Simulation summary

wurtzite aluminium nitride, zirconium atom occupying an aluminum lattice site adjacent to a gallium atom occupying an aluminum lattice site (ZrAl–GaAl), charge 0, spin 1/2, about Cs symmetry, nucleus: Al with 4 N at 1.87 to 1.93 Å, 2.93 Å from the atom with the most spin, mean of 2 alike; r2SCAN on HSE06 geometries (remark: the isotropic part lacks core polarization); ²⁷Al isotropic hyperfine coupling constant: 4.69 MHz; ²⁷Al dipolar hyperfine coupling b (A_∥ = a_iso + 2b): -0.61 MHz